an N vacancy near the interface of SiO2 on the polar faces of Al0.25Ga0.75N (0.7 Å into the Al0.25Ga0.75N from interface 2, the N face, (000-1), of Al0.25Ga0.75N against SiO2, at a site bonded to 1 Al + 2 Ga + 1 Si, Fermi level at the VBM of Al0.25Ga0.75N, against N2 molecules) was studied in HISS (remark: one site in one model; the defect moves or rebonds away from this site; includes a wider rearrangement of the stack; not checked against measurements), where its formation energy for a defect charge of +3 equals -3.67 eV.

Within r2SCAN+rVV10, the reaction Zn-O + H2 → Zn-H + H-O of one molecule with one Zn-O bond in Zn₂SiO₄ in non-crystalline form (one representative bond (d = 2.07 Å), attacked Zn with 5 O neighbours, leaving O with 1 Si and 3 Zn neighbours at 96°, 117°, 121° to the bond, no molecule present) (remark: a learned potential made the glass) is found to have a q_Bader(attacked Zn) of 1.36 e and an AIM charge on the departing oxygen atom of -1.48 e.

Within r2SCAN+rVV10, single Cd atom on freestanding 1T-SnS₂ monolayer with one S vacancy in the top S layer (adsorbed from above) is found to have a Bader charge of Cd of 0.44 e, a Hirshfeld magnetic moment of Cd of 0.00 μ_B, a net spin magnetization of 0.0 μ_B and a nearest-neighbour Cd–Sn distance of 2.94 Å.

The C_O–As_Si complex in alpha-quartz silicon dioxide (lowest-energy configuration for each charge state) was studied in DD-r2SCAN (remark: not checked against measurements), where its Ω_rel for q = -1 with EF at the valence-band maximum equals 35.1 Å3, its Ω_rel for q = -1 with EF at the conduction-band minimum equals 14.4 Å3, its dΔE_f/dε for (001) in-plane biaxial strain (positive in tension), q = -1, εF = 0 at the VBM equals -213 meV/%, its minimum ∂E_form/∂ε over orientations, uniaxial tension along [100] with lateral relaxation, charge state -1, Fermi level at Ev equals -134 meV/% and its formation energy change per unit tensile strain under [100] uniaxial stress, highest value over orientations, q = -1, EF at the valence band maximum equals -19 meV/%.

Within r2SCAN with half a core hole, an O atom (of a hydroxyl; neighbours In at 2.20 Å (which has 5 O), Zn at 2.26 Å (5 O), In at 2.40 Å (6 O); H at 1.005 Å; 1.0 Å from the defect) at interstitial H (charge +1; as a hydroxyl; nearest metals In at 2.5 Å, In at 2.6 Å, Ga at 2.6 Å, Zn at 2.7 Å and In at 2.7 Å) in amorphous In-Ga-Zn-O (In:Ga:Zn = 2:1:3) (1 eV line broadening, absolute energy scale set by the measured peak of ZnO) (remark: not checked against measurements; a learned potential made the glass) is found to have an O K-edge XANES peak height (absolute cross section, peak 1 of 2) of 0.75 Mb and an O K-edge absorption cross section at the 2nd of 2 peaks of 1.65 Mb.

Within G0W0@ωB97X-D3(BJ)//ωB97X-D3(BJ), gaseous SiCl(OMe)3 (name: chlorotrimethoxysilane) is found to have a vertical ionization energy from occupied level 1 (counted from the HOMO, degenerate levels as one) of 11.3 eV, a vertical ionization energy from occupied level 2 (counted from the HOMO, degenerate levels as one) of 11.6 eV, a vertical ionization energy from occupied level 3 (counted from the HOMO, degenerate levels as one) of 12.0 eV, a vertical ionization energy from occupied level 4 (counted from the HOMO, degenerate levels as one) of 12.1 eV, a vertical ionization energy from occupied level 5 (counted from the HOMO, degenerate levels as one) of 12.4 eV and a vertical ionization energy from occupied level 6 (counted from the HOMO, degenerate levels as one) of 14.5 eV.

Within optB88-vdW//rev-vdW-DF2, the surface step Al(N(CH₃)₂)(C₂H₅)* → Al(C₂H₅)* + N(CH₃)₂* on ZrAl₃(110) (D023 structure, Al-terminated) (remark: the same calculation in rev-vdW-DF2 missed its lab check) is found to have an activation energy (Ea) relative to the adsorbed reactant state of 0.73 eV.

Within HSE06 ΔSCF on r2SCAN geometries, an O atom (of a hydroxyl; neighbours In at 2.08 Å (which has 5 O), Ga at 2.13 Å (5 O), In at 2.36 Å (6 O); H at 0.965 Å; 0.97 Å from the defect) at interstitial H (charge -1; as a hydroxyl; nearest metals Ga at 2.5 Å, Ga at 2.7 Å, In at 2.7 Å, In at 2.7 Å and Zn at 2.8 Å) in amorphous In-Ga-Zn-O (In:Ga:Zn = 1:4:1) (remark: a learned potential made the glass; metals trap two of the electrons, and in HSE06 such forms are almost never as stable as charge +1; includes a lasting rearrangement of the glass; without the cell's charged background, about 0.2 eV higher per unit of positive charge) is found to have an O 1s chemical shift in binding energy, referenced to the average of all O sites in the defect-free film of 1.28 eV.